DFT results

Compound  Space group  Theory  Remark  Result
Y3Pa4C10  I4/mmm  DFT-r2SCAN  -  energy above competing phases 48 meV/atom; cohesive energy 7.15 eV/atom; states at Fermi level 0.50 per eV per atom
SrLa4AcGa5HfO18  P3  DFT-r2SCAN  -  energy above competing phases 17 meV/atom
BiMgZnInO6  R3  DFT-r2SCAN  -  energy above competing phases 14 meV/atom
Hf2OsZn  P4/mmm  DFT-r2SCAN  -  energy above competing phases -1 meV/atom; states at Fermi level 0.13 per eV per atom
Ir4Zn2GaAl  P4/mmm  DFT-r2SCAN  -  energy above competing phases 18 meV/atom; cohesive energy 5.26 eV/atom; states at Fermi level 0.22 per eV per atom
Ti3Ta5C4  R3m  DFT-r2SCAN  with spin-orbit coupling  energy above competing phases 31 meV/atom
Mg2NiO4  Cmmm  DFT-r2SCAN  -  energy above competing phases -35 meV/atom
Ta2Nb10SnC4P7  P-6m2  DFT-r2SCAN  -  energy above competing phases 14 meV/atom; cohesive energy 6.64 eV/atom; states at Fermi level 0.34 per eV per atom
Pt4InSn  Pmc21  DFT-r2SCAN  with spin-orbit coupling  energy above competing phases 87 meV/atom